DFT results

At the transition-state theory on PBEsol level, an individual Ir adatom on the (110) face of iridium (remark: the same calculation in r2SCAN+rVV10 missed its lab check on barriers) shows a hopping rate per path in the second easiest direction at 25 °C of 1.4e-17 s⁻¹, a hopping rate per path in the second easiest direction at 100 °C of 8.9e-12 s⁻¹, a hopping rate per path in the second easiest direction at 250 °C of 3.6e-05 s⁻¹ and a hopping rate per path in the second easiest direction at 400 °C of 0.17 s⁻¹.
At the transition-state theory on r2SCAN+rVV10 level, a C monomer on W(100) (remark: this method missed its lab check on barriers; the slab's magnetism may be an artefact) shows a hopping rate per path in the second easiest direction at 25 °C of 9.5e-21 s⁻¹, a hopping rate per path in the second easiest direction at 100 °C of 4e-14 s⁻¹, a hopping rate per path in the second easiest direction at 250 °C of 1.4e-06 s⁻¹ and a hopping rate per path in the second easiest direction at 400 °C of 0.022 s⁻¹.
At the transition-state theory on r2SCAN+rVV10 level, a single Pt adatom on Pt(110)-(1×2), with missing rows (remark: this method missed its lab check on barriers; the program warned about an electronic state; the slab's magnetism may be an artefact) shows a hopping rate per path in the second easiest direction at 25 °C of 4.2e-17 s⁻¹, a hopping rate per path in the second easiest direction at 100 °C of 2.6e-11 s⁻¹, a hopping rate per path in the second easiest direction at 250 °C of 0.00010 s⁻¹ and a hopping rate per path in the second easiest direction at 400 °C of 0.46 s⁻¹.
According to transition-state theory on PBEsol with r2SCAN+rVV10's prefactor, a single Mo atom adsorbed on the Cu(110) surface at a biaxial tensile strain of 3% (remark: not checked against measurements; the adatom is metastable, as it's lower once it enters or rearranges the surface) has a hopping rate per path in the second easiest direction at 25 °C of 1.2e-14 s⁻¹, a hopping rate per path in the second easiest direction at 100 °C of 2.4e-09 s⁻¹, a hopping rate per path in the second easiest direction at 250 °C of 0.0026 s⁻¹ and a hopping rate per path in the second easiest direction at 400 °C of 5.8 s⁻¹.
According to transition-state theory on rev-vdW-DF2 with r2SCAN+rVV10's prefactor, an isolated Cu adatom on Mo(110) with a 0.5 ML (2×1) overlayer of O occupying threefold hollow sites (remark: the same calculation in r2SCAN+rVV10 missed its lab check on barriers) has a hopping rate per path in the second easiest direction at 25 °C of 1.8e-10 s⁻¹, a hopping rate per path in the second easiest direction at 100 °C of 4.5e-06 s⁻¹, a hopping rate per path in the second easiest direction at 250 °C of 0.45 s⁻¹ and a hopping rate per path in the second easiest direction at 400 °C of 270 s⁻¹.
At the transition-state theory on rev-vdW-DF2 with r2SCAN+rVV10's prefactor level, a single Cu adatom on bare GaN(10-10) (remark: the same calculation in r2SCAN+rVV10 missed its lab check on barriers) shows a hopping rate per path in the second easiest direction at 25 °C of 8.8e-05 s⁻¹, a hopping rate per path in the second easiest direction at 100 °C of 0.25 s⁻¹, a hopping rate per path in the second easiest direction at 250 °C of 2200 s⁻¹ and a hopping rate per path in the second easiest direction at 400 °C of 330000 s⁻¹.
At the transition-state theory on r2SCAN+rVV10 level, a Mn monomer on bare AlN(10-10) (remark: this method missed its lab check on barriers; the prefactor is assumed, and may be tenfold off) shows a hopping rate per path in the second easiest direction at 25 °C of 2.7e-11 s⁻¹, a hopping rate per path in the second easiest direction at 100 °C of 1.1e-06 s⁻¹, a hopping rate per path in the second easiest direction at 250 °C of 0.21 s⁻¹ and a hopping rate per path in the second easiest direction at 400 °C of 170 s⁻¹.
According to transition-state theory on rev-vdW-DF2 with r2SCAN+rVV10's prefactor, a Co monomer on bare GaAs(110) (remark: the same calculation in r2SCAN+rVV10 missed its lab check on barriers; it lies within the top layers, so is no ordinary adatom; assumes that the spin changes freely along the path) has a hopping rate per path in the second easiest direction at 25 °C of 2.5e-17 s⁻¹, a hopping rate per path in the second easiest direction at 100 °C of 1.9e-11 s⁻¹, a hopping rate per path in the second easiest direction at 250 °C of 9.2e-05 s⁻¹ and a hopping rate per path in the second easiest direction at 400 °C of 0.48 s⁻¹.
According to transition-state theory on r2SCAN+rVV10 with rev-vdW-DF2's prefactor, an isolated Cl adatom on clean, distorted cubic TaN(100) (remark: this method missed its lab check on barriers; the program warned about an electronic state; the slab's magnetism may be an artefact; a soft, vacancy-free slab, unlike the real crystal) has a hopping rate per path in the second easiest direction at 25 °C of 2100 s⁻¹, a hopping rate per path in the second easiest direction at 100 °C of 140000 s⁻¹, a hopping rate per path in the second easiest direction at 250 °C of 1.6e+07 s⁻¹ and a hopping rate per path in the second easiest direction at 400 °C of 2.3e+08 s⁻¹.
At the transition-state theory on HSE06//r2SCAN+rVV10 with r2SCAN+rVV10's prefactor level, a single Cu adatom on bare wurtzite ZnO(10-10) (remark: the same calculation in r2SCAN+rVV10 missed its lab check on barriers) shows a hopping rate per path in the second easiest direction at 25 °C of 0.00074 s⁻¹, a hopping rate per path in the second easiest direction at 100 °C of 1.1 s⁻¹, a hopping rate per path in the second easiest direction at 250 °C of 4600 s⁻¹ and a hopping rate per path in the second easiest direction at 400 °C of 460000 s⁻¹.
According to transition-state theory on RPBE with PBEsol's prefactor, a single Rh adatom on Rh(110) (remark: the same calculation in r2SCAN+rVV10 missed its lab check on barriers; functionals disagree on its spin) has a hopping rate per path in the second easiest direction at 25 °C of 1.2e-10 s⁻¹, a hopping rate per path in the second easiest direction at 100 °C of 3.4e-06 s⁻¹, a hopping rate per path in the second easiest direction at 250 °C of 0.39 s⁻¹ and a hopping rate per path in the second easiest direction at 400 °C of 250 s⁻¹.
According to transition-state theory on r2SCAN+rVV10 with rev-vdW-DF2's prefactor, a single N adatom on bare tetragonal W2N(001), of the β-Mo2N type (remark: this method missed its lab check on barriers; the adatom is metastable, as it's lower once it enters or rearranges the surface; the slab's magnetism may be an artefact; the surface is metastable, as it has a lower form) has a hopping rate per path in the second easiest direction at 25 °C of 1.1e-06 s⁻¹, a hopping rate per path in the second easiest direction at 100 °C of 0.0073 s⁻¹, a hopping rate per path in the second easiest direction at 250 °C of 170 s⁻¹ and a hopping rate per path in the second easiest direction at 400 °C of 43000 s⁻¹.
At the transition-state theory on RPBE with r2SCAN+rVV10's prefactor level, a Mo monomer on Al(110) (remark: the same calculation in r2SCAN+rVV10 missed its lab check on barriers; the adatom is metastable, as it's lower once it enters or rearranges the surface) shows a hopping rate per path in the second easiest direction at 25 °C of 2.6e-18 s⁻¹, a hopping rate per path in the second easiest direction at 100 °C of 3.1e-12 s⁻¹, a hopping rate per path in the second easiest direction at 250 °C of 2.7e-05 s⁻¹ and a hopping rate per path in the second easiest direction at 400 °C of 0.19 s⁻¹.
At the transition-state theory on rev-vdW-DF2 with r2SCAN+rVV10's prefactor level, an As monomer on bare InAs(110) (remark: the same calculation in r2SCAN+rVV10 missed its lab check on barriers) shows a hopping rate per path in the second easiest direction at 25 °C of 0.00030 s⁻¹, a hopping rate per path in the second easiest direction at 100 °C of 0.52 s⁻¹, a hopping rate per path in the second easiest direction at 250 °C of 2600 s⁻¹ and a hopping rate per path in the second easiest direction at 400 °C of 300000 s⁻¹.
According to transition-state theory on r2SCAN+rVV10, a single Al adatom on clean Si(100)-p(2×2) with buckled dimers (remark: this method missed its lab check on barriers; a lower route may have been missed; may depend on the cell and k-mesh) has a hopping rate per path in the second easiest direction at 25 °C of 58 s⁻¹, a hopping rate per path in the second easiest direction at 100 °C of 11000 s⁻¹, a hopping rate per path in the second easiest direction at 250 °C of 4.1e+06 s⁻¹ and a hopping rate per path in the second easiest direction at 400 °C of 1.1e+08 s⁻¹.